First-principles data

film of VZn₃ on 3C-SiC(001); r2SCAN with HSE06 band edges (remark: this method failed its lab check); n-type barrier height 0.37 eV; p-type barrier height 1.86 eV
film of erbium monosilicide on AlGaN₂(101̄0); r2SCAN with HSE06 band edges (remark: this method failed its lab check; 4f levels left out); n-type barrier height 2.01 eV; p-type barrier height 2.17 eV
hexagonal Pt₂B(0001) contact on cubic chromium nitride (100); r2SCAN+rVV10 with HSE06 band edges (remark: this method failed a lab check: a barrier's change between two metals on one substrate); n-type barrier height 0.65 eV; p-type barrier height 0.97 eV
BaO-terminated barium zirconate (001) covered by vanadium(110); r2SCAN+rVV10 with HSE06 band edges; n-type barrier height 0.52 eV